DFT results

## F6In2Ti (C2/m)
PET-OMat-S (machine-learned potential) results
Hill shear modulus: 6.09 GPa
Hill-averaged Young's modulus: 15.55 GPa
Poisson's ratio (Hill): 0.276
aggregate compressional wave velocity VP: 2.286 km s⁻¹
S-wave velocity of the polycrystalline material: 1.272 km s⁻¹
elastic Debye temperature θD: 157.6 K